DFT results

[r2SCAN] Sr2RhRuO6 [R-3]: rms displacement at 298 K (O, c) = 0.103 Å, rms displacement at 298 K (O, perpendicular to c) = 0.086 Å
[r2SCAN+rVV10] Na2PbI4 [Cmmm] (remark: without LO-TO splitting): highest zone-center phonon = 163 cm-1
[r2SCAN] MgAs2O4 [P42/mbc], at 600 K: frequency below which heat is carried in 100 nm grains (50%) = 69 cm-1, frequency below which heat is carried in 100 nm grains (90%) = 396 cm-1
[r2SCAN] SrCa2O3 [P-3m1]: mean on site force constant (Sr) = 146 N/m, mean on site force constant (Ca) = 136 N/m, mean on site force constant (O) = 109 N/m